Computed values

V2In (I4/mmm, No. 139) | r²SCAN | elongation of the equilibrium shape 1.02 | flatness of the equilibrium shape 1 | share of the equilibrium shape on its main form of face 23 % | mean surface energy of the equilibrium shape 1.78 J/m² | formation energy of a 5 nm particle 0.198 eV per atom | sphericity of the equilibrium shape 0.97
CsCl-type ZrCo | r²SCAN | elongation of the equilibrium shape 1 | flatness of the equilibrium shape 1 | share of the equilibrium shape on its main form of face 61 % | mean surface energy of the equilibrium shape 2.086 J/m² | formation energy of a 5 nm particle -0.048 eV per atom | sphericity of the equilibrium shape 0.96